Computed values

Q: What does LAK on r²SCAN geometries give for an O atom (neighbours Ga at 1.87 Å (which has 5 O), Zn at 1.93 Å (4 O), Zn at 2.10 Å (4 O); 2.51 Å from the defect) at an O vacancy holding two H (charge +1; as two H on metals; the missing O was bonded to 2 Ga and 1 Zn; nearest metals Ga at 1.8 Å, Ga at 2.2 Å, Zn at 2.3 Å, Ga at 2.9 Å and Ga at 3.2 Å) in amorphous GaZnO_x (Ga/Zn = 5/1) (remark: a learned potential made the glass; the structure isn't a minimum in HSE06; this form is never the stable one in HSE06)?
A: The s contribution to the local spin moment in the PAW sphere is 0.002 electrons and the p spin population ρp inside the atom's PAW sphere is 0.062 electrons.

Q: What does r²SCAN give for an O atom (neighbours In at 2.05 Å (which has 3 O), In at 2.06 Å (5 O), In at 2.09 Å (4 O); 4.13 Å from the defect) at an O vacancy (charge +1; the missing O was bonded to 2 In and 1 Zn; nearest metals In at 2.1 Å, Zn at 2.4 Å, Zn at 2.8 Å, Zn at 3.7 Å and Ga at 4.0 Å) in low-density amorphous InGaZnO4 (4.75 g/cm³) (remark: a learned potential made the glass; this form is never the stable one in HSE06)?
A: The s contribution to the local spin moment in the PAW sphere is 0.006 electrons and the p spin population ρp inside the atom's PAW sphere is 0.058 electrons.